Simulation summary

Ge dangling bond (backed by three O) with P in place of the Ge near the interface of nitrided GeO2 on Ge(001), 5.1 Å deep in a-GeO2, measured from interface 1 | HISS (remark: one site in one model; one charge is only metastable; the same calculation in HSE06 missed its lab check) | trap energy ET − EV for the +1/0 transition, referenced to the Ge valence band: -0.58 eV
three-coordinated Ge defect (2 × Ge, 1 × O neighbors) near the interface of Ge(001) with Al2O3, 0.8 Å inside the Ge from interface 1, where its top (001) surface meets Al2O3 | HSE06 (remark: one site in one model; this method failed its lab check on Si and SiC) | trap energy ET − EV for the 0/-1 transition, referenced to the Ge valence band: 0.10 eV